DFT results

Formula	Space group	Case	Theory	Volume [Å³ per atom]
ordered W0.75Mo0.25Se3	P4	under 1 GPa pressure	PBE+D3(BJ)	26.5